Computed values

According to transition-state theory on rev-vdW-DF2//r2SCAN+rVV10, the reaction [C4H7O]* + Hf(OtBu)4 → OtBu* + [C4H7O]Hf(OtBu)3* (Hf(OtBu)4 = tetrakis(tert-butoxo)hafnium) at a full inhibitor layer of butanal (bound by butanal → C4H7O* + ½ H2; 4.0 per nm²), less one molecule per cell, on W(110) (clean surface) (lateral cell area 1.48 nm², under 10 Pa of gas) (remark: not checked against measurements; from a constrained structure, not a true saddle; with estimated vibrations) has a log10 of the rate constant of the reaction from the adsorbed state in s⁻¹ (250 °C) of -19.9.
According to transition-state theory on optB88-vdW//r2SCAN+rVV10, the reaction H2 → H* + H* (on the surface's metal atoms) on Mo(110) with a (2×1) overlayer of 0.5 ML O in threefold hollow sites (lateral cell area 1.12 nm², under 10 Pa of gas) (remark: r2SCAN+rVV10 missed its lab check on barriers) has a log10 of the rate constant of the reaction from the adsorbed state in s⁻¹ (250 °C) of 12.7, a log10 of the reverse rate constant in s⁻¹ (250 °C) of 6.1 and a log10 of the reaction probability per collision (250 °C) of -3.3.
According to transition-state theory on optB88-vdW//r2SCAN+rVV10, the reaction O-H* + Ru(dmbd)(CO)3 → O-Ru(CO)3(dmbd·H)* (Ru(dmbd)(CO)3 = tricarbonyl(2,3-dimethylbutadiene)ruthenium) at a full inhibitor layer of butylphosphonic acid (bound by BuPO3H2 + OH* → PC4H10O3* + H2O; 3.4 per nm²) on amorphous SiO<sub>2</sub> with 4.1 OH/nm² (lateral cell area 1.45 nm², under 10 Pa of gas) (remark: not checked against measurements; from a constrained structure, not a true saddle; one patch of a glass that a learned potential made; the slab has a lower form; with estimated vibrations) has a log10 of the rate constant of the reaction from the adsorbed state in s⁻¹ (250 °C) of -36.7.
According to transition-state theory on optB88-vdW//r2SCAN+rVV10, the reaction BuCCH → C6H9* + H* (by C-H scission; BuCCH = 1-hexyne) on amorphous Al2O3 with 7.2 OH per nm² (1.11 nm² cell, gas at 10 Pa) (remark: r2SCAN+rVV10 missed its lab check on sticking probabilities; a lower path may exist; includes a surface proton's move; one patch of a glass that a learned potential made; the slab has a lower form; with estimated vibrations) has a log10 of the rate constant of the reaction from the adsorbed state in s⁻¹ (250 °C) of -0.9.
At the transition-state theory on rev-vdW-DF2//r2SCAN+rVV10 level, the reaction [C2H3O2]* + Ru(dmbd)(CO)3 → [C2H3O2]Ru(dmbd)(CO)2* + CO (Ru(dmbd)(CO)3 = tricarbonyl(2,3-dimethylbutadiene)ruthenium) at a full inhibitor layer of acetic acid (bound by AcOH + NH2* → C2H3O2* + NH3; 4.3 per nm²) on amorphous Si<sub>3</sub>N<sub>4</sub>, surface groups: 4.3 NH<sub>2</sub>/nm² + 4.3 NH/nm² (lateral cell area 1.16 nm², under 10 Pa of gas) (remark: not checked against measurements; from a constrained structure, not a true saddle; its edge-sharing tetrahedra may be unusually reactive; one patch of a glass that a learned potential made; the slab has a lower form; the true top may be higher; with estimated vibrations) shows a log10 of the rate constant of the reaction from the adsorbed state in s⁻¹ (250 °C) of -8.6.
According to transition-state theory on HSE06-D3(BJ)//r2SCAN+rVV10, the reaction Ru(tmm)(CO)3 → Ru(tmm)(CO)2* + CO (Ru(tmm)(CO)3 = tricarbonyl(trimethylenemethane)ruthenium) at a full inhibitor layer of acetic acid (bound by AcOH + OH* → C2H3O2* + H2O; 6.7 per nm²) on amorphous HfO<sub>2</sub> with 6.7 OH/nm² (lateral cell area 1.19 nm², under 10 Pa of gas) (remark: not checked against measurements; a structure isn't fully relaxed; a surface atom is drawn up, over an unknown barrier; from a constrained structure, not a true saddle; one patch of a glass that a learned potential made; other bonds change too; with estimated vibrations) has a log10 of the rate constant of the reaction from the adsorbed state in s⁻¹ (250 °C) of -31.7.
According to transition-state theory on optB88-vdW//r2SCAN+rVV10, the reaction SiMe3(NHSiMe3) → hmds* + H* (by N-H scission; SiMe3(NHSiMe3) = hexamethyldisilazane) on Cu(111) (clean surface) (lateral cell area 0.88 nm², under 10 Pa of gas) (remark: r2SCAN+rVV10 missed its lab check on sticking probabilities; crowded by its periodic images; with estimated vibrations) has a log10 of the rate constant of the reaction from the adsorbed state in s⁻¹ (250 °C) of -5.8.
At the transition-state theory on optB88-vdW//r2SCAN+rVV10 level, the reaction BuSH → SH* + C4H9* (BuSH = butanethiol) on Co(0001) surface with a full monolayer of hydrogen adsorbed at fcc sites (lateral cell area 0.84 nm², under 10 Pa of gas) (remark: r2SCAN+rVV10 missed its lab check on sticking probabilities; with estimated vibrations) shows a log10 of the rate constant of the reaction from the adsorbed state in s⁻¹ (250 °C) of -7.3.
According to transition-state theory on optB88-vdW//r2SCAN+rVV10, the reaction [C6H17N2Si]* + Hf(NEtMe)4 → NEtMe* + [C6H17N2Si]Hf(NEtMe)3* (Hf(NEtMe)4 = tetrakis(ethylmethylamido)hafnium) at a full inhibitor layer of bis(dimethylamino)dimethylsilane (bound by SiMe2(NMe2)2 → SiC6H17N2* + ½ H2; 1.9 per nm²) on Ru(0001) (clean surface) (lateral cell area 1.57 nm², under 10 Pa of gas) (remark: not checked against measurements; from a constrained structure, not a true saddle; with estimated vibrations) has a log10 of the rate constant of the reaction from the adsorbed state in s⁻¹ (250 °C) of -20.1.
At the transition-state theory on optB88-vdW//r2SCAN+rVV10 level, the reaction C3H9Si* + H2O → C3H10OSi + H* at a full inhibitor layer of (dimethylamino)trimethylsilane (bound by SiMe3(NMe2) + H* → SiC3H9* + C2H7N; 3.4 per nm²) on amorphous TiO<sub>2</sub> with 4.1 OH/nm² (lateral cell area 1.46 nm², under 10 Pa of gas) (remark: r2SCAN+rVV10 missed its lab check on layers' densities and losses; one patch of a glass that a learned potential made; with estimated vibrations) shows a log10 of the rate constant of the reaction from the adsorbed state in s⁻¹ (250 °C) of 0.0.
At the transition-state theory on optB88-vdW//r2SCAN+rVV10 level, the reaction Ru(EtCp)(dmpd) → Ru(EtCp)* + dmpd* (Ru(EtCp)(dmpd) = (2,4-dimethylpentadienyl)(ethylcyclopentadienyl)ruthenium) at a full inhibitor layer of ethanol (bound by EtOH → C2H5O* + ½ H2; 6.7 per nm²) on bare TiN(100) (1.78 nm² cell, gas at 10 Pa) (remark: not checked against measurements; a surface atom is drawn up, over an unknown barrier; from a constrained structure, not a true saddle; with estimated vibrations) shows a log10 of the rate constant of the reaction from the adsorbed state in s⁻¹ (250 °C) of -56.2.
At the transition-state theory on optB88-vdW//r2SCAN+rVV10 level, the reaction MoCl5 → MoCl4* + Cl* (opening one of the surface's Si-Si bonds) on silicon (100) surface, 2×1 dimer reconstruction, with one hydrogen atom on each dimer atom (lateral cell area 1.18 nm², under 10 Pa of gas) (remark: r2SCAN+rVV10 missed its lab check on sticking probabilities; a lower path may exist; with estimated vibrations) shows a log10 of the rate constant of the reaction from the adsorbed state in s⁻¹ (250 °C) of 0.0.